{"compound": "Ag1 Ga5 S8", "space_group": "P-42m", "method": "DFT-r2SCAN", "electron mass (in the ab plane) [m_e]": 0.25, "electron mass (along c) [m_e]": 0.31}
{"compound": "Bi4 Se7 Si1", "space_group": "P-3m1", "method": "r2SCAN+rVV10", "electron mass (in the ab plane) [m_e]": 0.16, "electron mass (along c) [m_e]": 1.6}
{"compound": "Cl4 Mn1 Ni1", "space_group": "P2/m", "method": "r2SCAN+U+rVV10", "electron mass (along b) [m_e]": 2.8, "electron mass (along a) [m_e]": 5.1}
{"compound": "C12H23PSe", "space_group": "P-1", "method": "r2SCAN+rVV10", "electron mass (at 5° from the normal to the bc plane) [m_e]": 0.97, "electron mass (at 16° from [011]) [m_e]": 3.3, "electron mass (at 10° from [01−1]) [m_e]": 4.7}
{"compound": "Ag8 Cl6 Se1", "space_group": "R-3", "method": "DFT-r2SCAN", "electron mass (in the ab plane) [m_e]": 0.23, "electron mass (along c) [m_e]": 0.27}
{"compound": "C12H18N8O2", "space_group": "P-1", "method": "r2SCAN+rVV10", "electron mass (at 12° from a) [m_e]": 3.2, "electron mass (at 10° from the normal to the ab plane) [m_e]": 5.9, "electron mass (at 25° from the normal to the ac plane) [m_e]": 37}
{"compound": "As1 Ba1 O3", "space_group": "P1", "method": "DFT-r2SCAN", "electron mass (at 18° from [10−1]) [m_e]": 0.74, "electron mass (at 14° from [101]) [m_e]": 1.9, "electron mass (at 13° from the normal to the ac plane) [m_e]": 3.1}
{"compound": "Ca2 Fe1 Nb2 O8", "space_group": "C2/c", "method": "r2SCAN+U", "electron mass (at 2° from c) [m_e]": 3.0, "electron mass (at 2° from the normal to the bc plane) [m_e]": 11, "electron mass (along b) [m_e]": 12}